First-principles data

Calculations on tetrakis(dimethylamido)hafnium adsorbed on a full inhibitor layer of (dimethylamino)dimethyl(3,3,3-trifluoropropyl)silane (bound by SiMe2(C2H4CF3)(NMe2) + H* → SiC5H10F3* + C2H7N; 1.7 per nm²), less one molecule per cell, on amorphous HfO2 with 6.7 OH per nm² (1.19 nm² cell, gas at 10 Pa) with transition-state theory on HSE06-D3(BJ)//r2SCAN+rVV10 (remark: not checked against measurements; one patch of a glass that a learned potential made; with estimated vibrations) yield a log10 θ_mol,eq (fractional, non-reactive) at 250 °C of -1.4.
Calculations on the reaction O-[C6H11]* + HfCl4 → O-HfCl3* + [C6H11]Cl at a full inhibitor layer of 3-hexyne (bound by hexyne + H* → C6H11*; 3.1 per nm²) on TiN(111) with θ(O) = 1 at the next N sites and θ(H) = 1/3 on top of the O (10 Pa gas pressure, 1.62 nm² cell) with transition-state theory on optB88-vdW//r2SCAN+rVV10 (remark: not checked against measurements; from a constrained structure, not a true saddle; the final products' energy is unknown; with estimated vibrations) yield a log10 of the net rate per site in s⁻¹ at 150 °C, ignoring competing reactions of -48.6, a log10 of the net rate per site in s⁻¹ at 250 °C, ignoring competing reactions of -39.6 and a log10 of the net rate per site in s⁻¹ at 350 °C, ignoring competing reactions of -33.5.